Compound; Case; Theory; Remark; ΔE_seg (bulk W substitutional reference, negative = exothermic segregation) [eV]
Si-doped Σ5 (001) twist grain boundary in bcc W; solute on the W site 1.1 Å away from the interface plane, boundary area of 1.00 nm² per solute atom; r²SCAN; this method missed its lab check; -1.16